Simulation summary

BEEF-vdW gives B2CReW2 [Cmmm, No. 65] a formation energy of -0.04 eV per atom. PBE predicts that BiK3O4 [P2/c, No. 13] has a formation energy of -1.28 eV per atom. r2SCAN0 gives Al2Ba3Br2O5 [I4/mmm, No. 139] a formation energy of -2.96 eV per atom. HSE06 predicts that Cs3P7 [P41, No. 76] has a formation energy of -0.50 eV per atom. r2SCAN gives B6Co21Os2 [Fm-3m, No. 225] a formation energy of -0.06 eV per atom. PBE gives RuSSn [P21/c, No. 14] a formation energy of -0.30 eV per atom. PBE gives Ta3NbWB5 [Amm2] a formation energy of -0.74 eV per atom. r2SCAN+rVV10 gives LiFeScS3 [R3c] a formation energy of -1.47 eV per atom. r2SCAN predicts that KNaTe [P63/mmc] has a formation energy of -1.17 eV per atom. r2SCAN gives BaBe4O5 [Cmm2, No. 35] a formation energy of -2.87 eV per atom. vdW-DF3-opt2 gives P2SSe2 [Cmc21, No. 36] a formation energy of -0.04 eV per atom. r2SCAN gives MnSe2V [R3m, No. 160] a formation energy of -0.91 eV per atom. PBEsol gives As2CuZr2 [P63/mmc, No. 194] a formation energy of -0.87 eV per atom. r2SCAN+rVV10 predicts that AgBCs2Se4 [Pc, No. 7] has a formation energy of -0.70 eV per atom. r2SCAN+D4 predicts that P3N3Br6Cl2 [Cm] has a formation energy of -0.40 eV per atom. r2SCAN predicts that Bi3CoHf5 [P63/mcm, No. 193] has a formation energy of -0.20 eV per atom. r2SCANh gives As2O8RbSb [P-3, No. 147] a formation energy of -1.53 eV per atom. HSE06 predicts that AuC4Cs3 [Pmmm, No. 47] has a formation energy of 0.26 eV per atom. r2SCAN+U+rVV10 gives Cl3CrRb [C2/c, No. 15] a formation energy of -1.75 eV per atom. r2SCAN gives gadolinium orthogallate (GdGaO3) [Pnma, No. 62] a formation energy of -2.94 eV per atom. r2SCAN predicts that Cr2AgC [P-6m2] has a formation energy of 0.21 eV per atom. r2SCAN predicts that F2O2Rb2Sn [I4/mmm, No. 139] has a formation energy of -2.37 eV per atom. r2SCAN+rVV10 predicts that OSe3Th2 [P-3m1, No. 164] has a formation energy of -2.44 eV per atom. r2SCAN predicts that Ta3B [Cmcm] has a formation energy of -0.34 eV per atom.